Simulation summary

crystal, case, method, remark, result
"H-saturated Si(100)-2×1 (two H per dimer, one on each Si)", "reaction Si-H* + B(OEt)3 → Si-B(OEt)2* + EtOH (ligand exchange on a hydrogen-ended surface), simulation cell of area 1.18 nm²", transition-state theory on HSE06-D3(BJ)//r2SCAN+rVV10 with a ωB97M-V cluster correction, not checked against measurements, "log10 of the rate constant of crossing the barrier in s⁻¹ (from the adsorbed state, 100 °C) -15.0; log10 of the rate constant of crossing the barrier in s⁻¹ (from the adsorbed state, 200 °C) -9.1; log10 of the rate constant of crossing the barrier in s⁻¹ (from the adsorbed state, 300 °C) -5.2; log10 of the rate constant of crossing the barrier in s⁻¹ (from the adsorbed state, 400 °C) -2.5"
"β-Si3N4(0001) (OH: 6.0 nm⁻², NH: 6.0 nm⁻²)", "etch step (*N)2(*NH)Si(OH) + H2O(g) + H2O(g) → (*N)(*NH)Si(OH)2 + *NH + H2O(g) (H2O breaking the Si-N back bond (to *N), with a second H2O as the proton's relay), in-plane cell area of 1.50 nm²", transition-state theory on HSE06-D3(BJ)//r2SCAN+rVV10 with a ωB97M-V cluster correction, "r2SCAN+rVV10 missed its lab check on barriers; the surface is metastable, as it has a lower form", "log10 of the rate constant of crossing the barrier in s⁻¹ (from the adsorbed state, 25 °C) -25.8; log10 of the rate constant of crossing the barrier in s⁻¹ (from the adsorbed state, 250 °C) -9.9; log10 of the rate constant of crossing the barrier in s⁻¹ (from the adsorbed state, 600 °C) -1.5"
α-cristobalite SiO2(101) with 4.9 single silanols per nm², "reaction O-BCl(OH)* + H2O → O-B(OH)2* + HCl (co-reactant's ligand exchange; following O-H* + BCl3 → O-BCl2* + HCl and then O-BCl2* + H2O → O-BCl(OH)* + HCl; the grafted B is bonded to one O of the surface), 1.63 nm² cell", transition-state theory on rev-vdW-DF2//r2SCAN+rVV10, r2SCAN+rVV10 missed its lab check on barriers, "log10 of the rate constant of crossing the barrier in s⁻¹ (from the adsorbed state, 400 °C) 10.1"
chlorine-treated α-Al2O3(0001) carrying 5.1 terminal Cl/nm² and 5.1 bridging OH/nm², "reaction O-H* + ZnEt2 → O-ZnEt* + C2H6 (first ligand exchange), surface supercell of 1.37 nm²", transition-state theory on r2SCAN+rVV10, this method missed its lab check on barriers; a lower path may exist, "log10 of the rate constant of crossing the barrier in s⁻¹ (from the adsorbed state, 100 °C) 5.8; log10 of the rate constant of crossing the barrier in s⁻¹ (from the adsorbed state, 200 °C) 7.3; log10 of the rate constant of crossing the barrier in s⁻¹ (from the adsorbed state, 300 °C) 8.3; log10 of the rate constant of crossing the barrier in s⁻¹ (from the adsorbed state, 400 °C) 9.0"
Ge(001)-(2×1) with no spectator adsorbates around the reaction site, "reaction CH3* + H* → CH4(g) (recombinative desorption) at the two atoms of one dimer (Ge-CH3 and Sn-H), surface supercell of 2.56 nm²", transition-state theory on HSE06-D3(BJ)//r2SCAN+rVV10, r2SCAN+rVV10 missed its lab check on barriers; the surface rearranged as it relaxed, log10 of the rate constant of crossing the barrier in s⁻¹ (300 °C) -2.5; log10 of the rate constant of crossing the barrier in s⁻¹ (400 °C) -0.1; log10 of the rate constant of crossing the barrier in s⁻¹ (500 °C) 1.7
uncovered GaAs (110) crystal face, "etch step *AsH2 + *AsH → *As + AsH3(g) (AsH3 forming from AsH2 and a neighbouring AsH; once the site has reacted with 3 HCl), in-plane cell area of 1.35 nm²", transition-state theory on r2SCAN+rVV10, not checked against measurements; the initial surface may have a lower form; the products lie above the transition state, log10 of the rate constant of crossing the barrier in s⁻¹ (25 °C) -11.9; log10 of the rate constant of crossing the barrier in s⁻¹ (250 °C) -0.8; log10 of the rate constant of crossing the barrier in s⁻¹ (600 °C) 5.2
"(OH + H)/Si0.5Ge0.5(100) (one Si–OH and one Ge–H per dimer, alternate sides of the row)", "etch step (*Ge)2(*GeH)Si(OH) + HF(g) + HF(g) → (*Ge)2(*GeH)SiF + HF(g) + H2O(g) (HF replacing OH, with a second HF as the proton's relay), Si site with initial bond lengths Si-O 1.66 Å and Si-Ge 2.39, 2.39, 2.46 Å, breaking the 1.66 Å bond, 1.22 nm² cell", transition-state theory on rev-vdW-DF2//r2SCAN+rVV10, r2SCAN+rVV10 missed its lab check on barriers; one random arrangement of the alloy, "log10 of the rate constant of crossing the barrier in s⁻¹ (from the adsorbed state, 25 °C) -2.9; log10 of the rate constant of crossing the barrier in s⁻¹ (from the adsorbed state, 250 °C) 3.5; log10 of the rate constant of crossing the barrier in s⁻¹ (from the adsorbed state, 600 °C) 6.8"
Ta(110) with 3.3 F per nm² on its terrace, "etch step *TaF + *F → TaF2(g) (the Ta is an adatom, and takes F from the terrace), 1.23 nm² cell", transition-state theory on r2SCAN+rVV10, not checked against measurements; a higher saddle may lie on the way; the products lie above the transition state, log10 of the rate constant of crossing the barrier in s⁻¹ (25 °C) 3.0; log10 of the rate constant of crossing the barrier in s⁻¹ (250 °C) 7.2; log10 of the rate constant of crossing the barrier in s⁻¹ (600 °C) 9.4